Simulation summary

compound, system, method, Wiberg bond index of the Si–N bond to the leaving group, intrinsic atomic orbital (IAO) charge on the Si center [e], IAO charge on the leaving N [e]
third transition state in the aqueous cleavage of the Si-N bond of Si(NHSiH3)(OH)2-NHSiH3 (a cluster model of silicon nitride) by water, "3 further explicit waters, in pure water, associative path; at this point: Si-N breaks", ωB97M-V/SMD//B3LYP-D4, 0.22, 1.84, -0.96